Calculated properties

Crystal; Space group; Case; Functional; Result
TiVCN; P4/mmm, tetragonal; -; GFN1-xTB (tight binding); cell volume per atom 8.8 Å³ per atom
Pb₃CdTe₂Se₂; P2₁/m, monoclinic; superlattice, 2/2 stacking; r2SCAN; "density 7.812 g cm⁻³; average nearest-neighbor distance 3.016 Å; unit-cell edge length a 7.698 Å; cell length b 4.413 Å; lattice parameter c 14.60 Å; lattice parameter β (conventional cell) 100.4 °"
TiPtSi₂; Pmn2₁, orthorhombic; -; PBEsol; theoretical energy gap 0.00 eV
Nb₂CN; P6̄m2, hexagonal; superlattice, 2/2 stacking; MACE-MPA-0 (machine-learned potential); cell volume per atom 11.3 Å³ per atom
GaSe; -; sheet; vdW-DF-cx; valence band maximum below the vacuum level 5.81 eV
Co₆AgIr; P6̄m2, hexagonal; superlattice, 1/1 stacking; PBE; cell volume per atom 12.2 Å³ per atom
NaAlS₂; P3m1, trigonal; -; PBE; highest zone-center phonon frequency of the computed cell 586.8 1/cm
HfZrTi₂Ge₄; Pmm2, orthorhombic; superlattice, 1/1 stacking; PBE; cell volume per atom 17.8 Å³ per atom